crystal & space group & case & theory & remark & result \\
\hline
interstitial N atom in a stack of amorphous HfO$_{2}$ between two W(110) electrodes, with 6.2 excess O atoms per nm² & - & 1.3 angstrom from the electrode's outer atomic plane at interface no. 1, 8.8×10¹³ per square centimetre & LAK & one site in one model; includes a wider rearrangement of the stack; not checked against measurements & E$_{f}$ at the electrode's E$_{F}$ (N$_{2}$ molecule reference) -1.40 eV \\
amorphous multicomponent oxide with In, Ga and Zn cations in a mole ratio of 4:2:3 & - & In atom (neighbours O at 2.05, 2.11, 2.12, 2.19 and 2.28 Å; nearest metal In at 3.06 Å; 4.38 Å from the defect) at an O vacancy (charge +1; the missing O was bonded to 1 In and 2 Ga; nearest metals Ga at 1.8 Å, In at 1.9 Å, Ga at 2.9 Å, In at 3.0 Å and Zn at 3.3 Å) & LAK on r2SCAN geometries & a learned potential made the glass; this form is never the stable one in HSE06 & atomic s spin population ρ$_{s}$ in the PAW sphere 0.003 electrons; spin-up minus spin-down p occupancy of the atom's PAW sphere 0.002 electrons; l = 2 spin population in the atom's PAW augmentation sphere 0.001 electrons \\
gas-phase dissociative ionization e⁻ + HfCl2(OMe) → HfCl2 + OCH3⁺ (rearranged) + 2 e⁻ & - & - & PBE0-D3(BJ)//ωB97X-D3(BJ) & not checked against measurements & E$_{th}$ (thermochemical, 0 K) 12.55 eV \\
gaseous IrI4 & - & name: iridium tetraiodide & ωB97M-V//ωB97X-D3(BJ) & spin-contaminated & cation relaxation energy (E$_{relaxed}$ − E$_{neutral}$ geometry) -0.35 eV \\
bare (110) face of molybdenum & - & reaction MoCl5 → MoCl4* + Cl* at a full inhibitor layer of hexafluoroacetylacetone (enol) (bound by Hhfac → C5HO2F6* + ½ H2; 2.6 per nm²), simulation cell cross-section 1.54 nm² & r2SCAN+rVV10 & not checked against measurements; from a constrained structure, not a true saddle; the top may be a constrained point on the way into the layer & E$_{TS}$ − E(separated reactants) 0.05 eV \\
bare (0001) face of ruthenium & - & tricarbonyl(2,3-dimethylbutadiene)ruthenium adsorbed on a full inhibitor layer of butanethiol (bound by BuSH → C4H9S* + ½ H2; 5.7 per nm²), simulation cell cross-section 1.57 nm² & r2SCAN+rVV10 & not checked against measurements & adsorption energy of the intact molecule, negative when bound -0.50 eV \\
α-quartz SiO$_{2}$ & P3$_{2}$21 & N–Mg defect pair ($\mathrm{N_{O}}$–$\mathrm{Mg_{Si}}$), charge +1, spin 1, about C1 symmetry, nucleus: Si with 4 O at 1.59 to 1.83 Å, 2.92 Å from the atom with the most spin & r2SCAN on HSE06 geometries & - & Voronoi spin population of the atom 0.021 electrons \\
diamond cubic Si & Fd$\bar{3}$m & C–B defect pair ($\mathrm{C_{i}}$–$\mathrm{B_{Si}}$), charge 0, C2v symmetry, local vibrational mode: the highest of 4, mainly a stretch of C-B & DFT (r2SCAN) & - & wave number within the harmonic approximation 1161 1/cm; harmonic wavenumber for a supercell of 64 lattice sites with single-k-point sampling 1163 1/cm; vibrational frequency in the harmonic approximation with the defect's C labelled as ¹³C rather than ¹²C 1139 1/cm; ω$_{harm}$ (defect B: ¹¹B → ¹⁰B) 1190 1/cm \\